Computed values

Ta3W4Mo2 (space group P-3m1) by MACE-MPA-0 (machine-learned potential) -> GH 112.1 GPa, Hill-averaged Young's modulus 301.0 GPa, elastic stiffness c11 457.9 GPa, elastic stiffness c12 234.3 GPa, elastic stiffness c13 255.7 GPa, elastic stiffness c33 453.7 GPa
ordered InAs0.2Sb0.8 (space group Cm, #8) by r²SCAN -> calculated band-gap energy 0.00 eV
Sc2RhZn (110) (space group Fm-3m, #225), 11.5 Å slab by r²SCAN (remark: doubtful) -> mean density of states in a window of roughly ±0.2 eV centred on EF 0.666 states/eV per atom
Sr2Ca3Bi2O2 (space group P-4m2, #115) by AM05 -> calculated band-gap energy 0.63 eV
Hf3Ir2RhAl3 (space group P-62m), (10-10) surface, 12.4 Å film by r²SCAN -> surface energy σ 2.37 J/m2
CsAuF6 (space group R-3m), (11-20) surface, 4.0 Å film by PBEsol -> ionization potential (IP) 8.52 eV
Ir6Zn5Ge (010) (space group Cmmm, #65), 19.1 Å slab by PBEsol -> E_vac − EF 5.06 eV
Nb2Al3 (100) (space group C2/m, #12), 3.5 Å slab by LDA (remark: doubtful: it includes the strain energy of another functional's geometry) -> surface energy σ 2.18 J/m2
Ti7VSi8 (space group Pmmm, #47) by r²SCAN -> unit-cell parameter a 4.166 angstrom, b-axis lattice constant 7.174 angstrom, c-axis lattice parameter 7.587 angstrom
ZrSSe (space group Pmn21, #31), 2D sheet, layer number N = 1 by HSE06+D3 -> average nearest-neighbour interatomic distance 2.593 angstrom, vertical height h between the lowest and highest atoms 3.188 angstrom, unit-cell parameter a 3.727 angstrom, b-axis lattice constant 6.441 angstrom
CrIr3 (0001) (space group P63/mmc, #194), 8.5 Å slab by LDA -> spin polarisation of the electronic states near the Fermi level 10.32 %, largest local magnetic moment (spin contribution) 1.648 μ_B
Nb2Cu (101) (space group I4/mcm, #140), 9.5 Å slab by r²SCAN -> E_vac − EF 4.13 eV
Pt8Ag (10-10) (space group P-31m, #162), 8.3 Å slab by r²SCAN -> E_vac − EF 5.31 eV
ScZnGaAl (space group Pmmm, #47), neutral Sc vacancy defect (VSc), 32-atom cell, μi = μi(pure element) by HSE06 (remark: doubtful: it includes the strain energy of another functional's geometry) -> formation energy 2.79 eV
Ag2HgGeTe4 (space group I-42m, #121) by PBEsol -> K0 47 GPa
Ir4CoAl5 (101) (space group P4/mmm, #123), 11.6 Å slab by PBEsol -> mean density of states in a window of roughly ±0.2 eV centred on EF 0.385 states/eV per atom, spin polarisation of the electronic states near the Fermi level 2.95 %, largest local magnetic moment (spin contribution) 0.160 μ_B
RbScTe2 (space group R-3m, #166) by PBEsol -> lowest zone-center optical phonon frequency (negative if imaginary) 67.69 1/cm
SrTa2O6 (space group C2/m), (010) surface, 7.7 Å film by HSEsol -> conduction band minimum below the vacuum level 2.23 eV
Ta2V3Mo (space group R-3m, #166), Nb replacing vanadium (Nb_V), substituted fraction x = 1/12 by LDA (remark: doubtful: the average over energy may be far from the value at the Fermi level itself, and can even change the other way) -> mean density of states in a window of roughly ±0.4 eV centred on EF 0.758 states/eV per atom
Hf2S (space group P63/mmc, #194), Sr replacing Hf (SrHf), substituted fraction x = 1/16 by TM (remark: doubtful: it includes the strain energy of another functional's geometry) -> energy of substitution 2.14 eV
Au2Ag5Zn4 (space group C2/m, #12), Ga replacing Zn (GaZn) (next to 7 Ag, 2 Au and 3 Zn), substituted fraction x = 1/12 by r²SCAN -> energy of substitution 0.18 eV
Cu2HgI4 (space group P-42m, #111), Ga replacing Hg (GaHg), substituted fraction x = 1/4 by PBEsol (remark: doubtful) -> net spin magnetisation per cell 0.481 μ_B, largest local magnetic moment (spin contribution) 0.107 μ_B
CaWO4 (space group I41/a), (101) surface, 9.5 Å film by vdW-DF-C09 -> ionization potential (IP) 5.94 eV
Ir4Cu (space group I4/m, #87) by PBEsol -> mean density of states in a window of roughly ±0.2 eV centred on EF 0.863 states/eV per atom